First-principles data

At the r2SCAN+rVV10 shifted to the HSE06 gap level, LiOH in P4/nmm shows a refractive index at 589 nm (across c) of 1.48 and a refractive index at 589 nm (along c) of 1.49. Experimentally, it has a refractive index of 1.464 (at 589 nm, in the basal plane) and a refractive index of 1.4521 (tetragonal (B10), at 589 nm, along c).